Simulation summary

| compound | method | work of separation [J/m²] | shortest distance across [Å] | interface dipole [eV] |
|---|---|---|---|---|
| rhombohedral MgAl2Se4(0001) on monoclinic NdNbO4(22-1) | r²SCAN+rVV10 | 0.516 | 1.87 | 0.377 |